First-principles data

Crystal & Symmetry & Case & Theory & Remark & Surface energy σ [J m-2] \\
\hline
AgNa$_{2}$AsS$_{4}$ & I$\bar{4}$ & (100) slab, 7.0 Å film & HSE06 & - & 0.17 \\
VRbCl$_{6}$ & C2/m & (010) slab, 6.9 Å film & r²SCAN & - & 0.05 \\
MoVF$_{6}$ & R$\bar{3}$ & (10$\bar{1}$0) slab, 4.5 Å film & r2SCAN+rVV10 & doubtful: it includes the strain energy of another functional's geometry & 0.65 \\
Si$_{4}$CGe$_{3}$ & I$\bar{4}$2m & (100) slab, 5.2 Å film & r2SCAN+SOC & doubtful: it includes the strain energy of another functional's geometry & 1.38 \\
Hg$_{2}$SiS$_{4}$ & I$\bar{4}$2m & (101) slab, 5.0 Å film & LDA & doubtful: it includes the strain energy of another functional's geometry & 0.26 \\
sodium carbodiimide & C2/m & (100) slab, 11.8 Å film & PBEsol & - & 0.60 \\
In$_{4}$RbI$_{5}$ & I4/m & (100) slab, 10.9 Å film & HSE06 & - & 0.06 \\
DyRh2Si2 & I4/mmm & (100) surface, 4.0 Å film & PBEsol & - & 2.05 \\
InAl4N2P3 & R3m & (11-20) surface, 5.5 Å film & PBEsol & - & 0.91 \\
InLiSi$_{2}$O$_{6}$ & C2/c & (001) slab, 5.1 Å film & r²SCAN & - & 1.44 \\
Rh$_{3}$TaTi$_{2}$ & P4/mmm & (110) slab, 8.2 Å film & BEEF-vdW & doubtful: it includes the strain energy of another functional's geometry & 2.07 \\
V$_{3}$Ti & Cmcm & (001) slab, 8.4 Å film & r2SCAN+rVV10 & - & 2.55 \\